Computed values

[MACE-MPA-0 (machine-learned potential)] Ge₂HfN₈Si₃ (R3̄m), neutral Si_Ge, 28-atom cell, μ_i = μ_i(pure element): formation energy E_f = -1.84 eV
[MACE-MPA-0 (machine-learned potential)] NbTi5C6 (P2/m), neutral C vacancy (site 2 of 4), 24-atom cell, from the pure elements: formation energy E_f = 0.70 eV
[HSE] AlFeMnRu (R3m), neutral V_Fe, 32-atom cell, μ_i = μ_i(pure element) (remark: doubtful: it includes the strain energy of another functional's geometry): formation energy E_f = 0.06 eV
[GGA-PBEsol] Ni₂VZn (P4/mmm), neutral Vac_Ni, 32-atom cell, μ_i = μ_i(pure element): formation energy E_f = 2.09 eV
[HSE] CdMgTe₄Zn₂ (R3m), neutral V_Mg, 32-atom cell, μ_i = μ_i(pure element) (remark: doubtful: it includes the strain energy of another functional's geometry): formation energy E_f = 4.25 eV
[MACE-MPA-0 (machine-learned potential)] lead squarate (I4₁/amd), neutral V_C (2-fold site), 36-atom cell, μ_i = μ_i(pure element): formation energy E_f = 1.21 eV
[r²SCAN+D3(BJ)-ATM] Sr2PdCu3Sn4 (P-4m2), neutral Pd-on-Sn antisite (site 2 of 3), 30-atom cell, from the pure elements: formation energy E_f = 0.03 eV
[rVV10] TiPt2Se3Te3 (P3m1), neutral Pt vacancy (next to 3 Se and 3 Te), 36-atom cell, from the pure elements: formation energy E_f = 2.48 eV